DFT results

We ran r2SCAN + spin-orbit coupling on holes in the valence band of CaC2O4 (calcium ethanedioate) [Pmna] (remark: The holes are so heavy that they may hop rather than move in bands, which the calculation assumes) and found that its Seebeck coefficient at 900 K (doping 1e+18 per cm³) is 789 μV/K, its Seebeck coefficient at 900 K (doping 1e+19 per cm³) is 591 μV/K, its Seebeck coefficient at 900 K (doping 1e+20 per cm³) is 392 μV/K and its Seebeck coefficient at 900 K (doping 1e+21 per cm³) is 188 μV/K. We ran r2SCAN + spin-orbit coupling on negative charge carriers (e⁻) in maricite-type VMgAgO4 and found that its Seebeck coefficient at 900 K (doping 1e+18 per cm³) is -852 μV/K, its Seebeck coefficient at 900 K (doping 1e+19 per cm³) is -654 μV/K, its Seebeck coefficient at 900 K (doping 1e+20 per cm³) is -456 μV/K and its Seebeck coefficient at 900 K (doping 1e+21 per cm³) is -261 μV/K.